RbAgF2 (rubidium silver fluoride) (Cmcm); r²SCAN; magnetization M: 0.00 μB/atom
ThMgIn (P-62m); r²SCAN; magnetization M: 0.00 μB/atom
CrTe (chromium telluride) (F-43m); r²SCAN; magnetization M: 2.00 μB/atom [experiment: CrTe (NiAs type, P63/mmc): saturation moment per atom = 1.15 μB]
CuFeCl6 (copper iron chloride) (P2/c); r²SCAN+U; magnetization M: 0.00 μB/atom